First-principles data

With r²SCAN+rVV10, we obtain for an N atom (in C6H18N3Zr; bonded to 2 C and Zr; one of 2 alike) of the adsorbed product of the step O-Zr(NEtMe)3* + NH3 → O-Zr(NH2)(NEtMe)2* + HNEtMe (earlier: Zr(NEtMe)4 binds at O-H and loses NEtMe as HNEtMe) on α-cristobalite SiO2(101) with 4.9 single silanols per nm² (coverage 0.61 per nm²) (remark: the product may have lower forms) a shortest bond length N-C of 1.45 Å, a longest bond length N-C of 1.46 Å, a bond length N-Zr of 2.03 Å and a height above the adsorbate-free surface's top heavy atom of 2.7 Å.
Calculations on an N atom (bonded to 2 C and Sn; one of 2 alike) of intact adsorbed Sn(NMe2)4 on clean (001) face of TiSi2 in the C54 structure (surface concentration Γ = 0.64 nm⁻²) with r²SCAN+rVV10 (remark: the thin slab distorts; the surface is metastable, as it has a lower form; partly dissociated, with a bond stretched by over 18%; at best metastable, as a reacted form is lower) yield a shortest bond length N-C of 1.44 Å, a longest bond length N-C of 1.45 Å, a bond length N-Sn of 2.08 Å and a height above the adsorbate-free surface's top heavy atom of 3.7 Å.